DFT results

formula	space group	system	measured	functional	result
CoNi3Pd2	P2/m, No. 10	-	-	HSE06 hybrid DFT	calculated band gap 0.00 eV
AlO6Sn2Ta	R-3, No. 148	-	-	r2SCAN meta-GGA	hole mass (harmonic mean over directions) 0.440 m_e
NbZrTa2N4	Pmm2	-	-	MACE-MPA-0 (machine-learned potential)	energy of formation -1.25 eV/atom
ReTa	Pm-3m, No. 221	-	-	RPA@r2SCAN	energy of formation -0.48 eV/atom
CuAl2-type iron digermanide	-	(110) in-plane biaxial strain of +0.8%	unstrained FeGe2 (I4/mcm): ordered moment 1 μB (for Fe, 4.2 K, approximate)	LAK	density of states within about 0.2 eV of the Fermi level 0.323 states/eV per atom; spin polarisation near the Fermi level 17.14 %; largest spin moment on one atom 2.326 μB
GeNaP	P3m1, No. 156	-	-	vdW-DF3-opt1	volume 21.5 Å³/atom
CsReCl6	R-3	-	-	DFT (PBEsol)	transverse speed of sound in a polycrystal 1.086 km/s; elastic Debye temperature 119.6 K
Ag2Ga2Zn	P-3m1, No. 164	-	-	MACE-MPA-0 (machine-learned potential)	bulk modulus 63 GPa